Simulation summary

Formula; Space group; Case; Method; Result
TiAl; P4/nmm; -1.5% [100] uniaxial strain, lateral dimensions fixed; DFT (PBEsol); "density of states within about 0.2 eV of the Fermi level 0.904 states/eV per atom; energy relative to the unstrained cell 2.893 meV/atom; uniaxial stress, positive in tension -3.302 GPa"
TaW₄Nb₃; Cmmm; shear strain of +6.75% between the [001] and [010] directions; WC; density of states within about 0.2 eV of the Fermi level 0.689 states/eV per atom
S; Pbam; -; PBE+D3(BJ); "density of states within about 0.2 eV of the Fermi level 0.490 states/eV per atom; mean Fermi velocity 7.403 10⁵ m/s"
CuSn₃O₄; P4mm; under biaxial strain of +1% in the (001) plane; vdW-DF-cx; "density of states within about 0.2 eV of the Fermi level 0.234 states/eV per atom; energy relative to the unstrained cell 1.957 meV/atom; mean in-plane stress, positive in tension 1.841 GPa"
MnNiAl₂; P4/mmm; -; r2SCAN meta-GGA; "density of states within about 0.2 eV of the Fermi level 0.476 states/eV per atom; mean Fermi velocity 4.644 10⁵ m/s; spin polarisation near the Fermi level 8.59 %; largest spin moment on one atom 2.827 μB"
Th₂Au; I4/mcm; -; r²SCAN+rVV10; density of states within about 0.2 eV of the Fermi level 1.125 states/eV per atom
Tl₂WCl₆; Fm3̄m; same cell size and shape as Cs₂WCl₆; r2SCAN meta-GGA; density of states within about 0.2 eV of the Fermi level 1.293 states/eV per atom
Ni₆GaSi₂; P6̄2m; -; PW91; density of states within about 0.2 eV of the Fermi level 0.604 states/eV per atom
Co₃NiSi₄; R3; uniaxial [11̄00] strain of +3%; DFT (PBEsol); density of states within about 0.2 eV of the Fermi level 0.405 states/eV per atom
PtNiSn₂; P3̄m1; -; DFT (PBE); "density of states within about 0.2 eV of the Fermi level 0.454 states/eV per atom; mean Fermi velocity 8.041 10⁵ m/s; shear modulus (Hill average) 46.12 GPa; Young's modulus (Hill average) 122.3 GPa; elastic constant C11 157.5 GPa; elastic constant C12 100.6 GPa"
Zr₂Ti₃N₅; Immm; -; DFT-LDA; density of states within about 0.2 eV of the Fermi level 0.372 states/eV per atom
orthorhombic NiGe; -; -; PBEsol+SOC; density of states within about 0.2 eV of the Fermi level 0.300 states/eV per atom